Simulation summary

Formula & Symmetry & Functional & Mean ε2 over 800–2500 nm (interband only, no Drude term) \\
\hline
MoRh2Cu & Pmmn & r2SCAN & 55 \\